N-substituted Si3Ge (P-4m2, 1.56% of Ge atoms replaced, dopant density 1.9×10²⁰ cm⁻³), ordered alloy, periodic array of neutral dopants, at the undoped r2SCAN lattice, site symmetry m by r2SCAN (remark: not checked against measurements; another form is close in energy, and other methods may prefer it) => avg. NN bond length at the N atom 2.169 Å, smallest first-neighbour distance around nitrogen 1.842 Å, largest distance from N to a nearest neighbor 3.146 Å, N off-centering distance 0.60 Å, supercell magnetic moment per dopant atom 1 Bohr magnetons, ⟨d_NN⟩ of the replaced atom in the pure host 2.396 Å